Crystal	Space group	Case	Method	Remark	Calculated band gap Eg [eV]	experiment
Hg4MgO5	I4/m	using the MgCd4O5 cell parameters	HSE06 hybrid DFT	-	0.0	-
NaYSSe	R3m	-	HSE06 hybrid DFT	-	2.9	-
stannite CdCu2SiTe4	I-42m	under biaxial strain of +3% in the (110) plane, other dimensions fixed	mBEEF	-	0.5	-
CSi	P3m1	uniaxial [11-20] strain of +3%, laterally clamped	HSE06 hybrid DFT	-	2.4	unstrained CSi (2H, P63mc): band gap 3.33 eV (indirect)
KO3Ta	Pm-3m	-	r²SCAN0	-	4.6	band gap 3.6 eV (n-type)
Mo2W3C5	Amm2	on the lattice of Ta2W3C5	HSE06 hybrid DFT	-	0.0	-
S2SeTeZn4	Cm	uniaxial [100] strain of +3.6%, laterally clamped	GGA-PBEsol	-	0.5	-
MnPbPd2	Fm-3m	+1.2% isotropic strain within the (001) plane	DFT-LDA	-	0.0	-
MnNi5P	P4/mmm	-	GGA-PBEsol	-	0.0	-
Ga3AlAsSb2P	Pm	-	TM	doubtful: the cell isn't fully relaxed	0.4	-
Be5MgS2Te4	P3m1	uniaxial [0001] strain of +3%, laterally clamped	TPSSh	-	1.3	-
Au3Br3Cs3KRb2	Cm	-	CAM-B3LYP	-	5.9	-
InMo3	Pm-3n	-	HSE06 hybrid DFT	-	0.0	-
Al3GaS4Se4Sr2	Pm	-	r2SCAN meta-GGA	-	3.5	-
SnPb3Cl8	Cm	-	GGA-PBEsol	-	2.8	-
chalcopyrite AgGaS2	I-42d	+3% isotropic strain within the (110) plane	DD-r²SCANH	-	2.5	unstrained AgGaS2 (I-42d): band gap 2.7 eV (300 K, thermal gap)